Simulation summary

PET-OMat-S+D3(BJ) (machine-learned potential) gives O1 S1 Sn1 (P2_13) a V/N of 15.8 Å3/atom.

PET-OMat-S (machine-learned potential) gives Al1 Ga1 In1 N4 Sc1 (Imma) (under biaxial strain of -0.8% in the (010) plane) a V/N of 10.6 Å3/atom.